First-principles data

Within r2SCAN, Ba2FeNi2N2 [Cmce] is found to have a density of 5.67 g/cc, a decomposition energy ΔE_d (compound minus competing phases) of 65 meV per atom, an atomization energy per atom of 4.42 eV per atom and a DOS(E_F) of 0.34 per eV per atom.